DFT results

Within PBE+D3(BJ), a (11-20) slab of CuPt-ordered InGaSb2 (film 4.5 angstroms in thickness) is found to have an IP of 4.88 eV.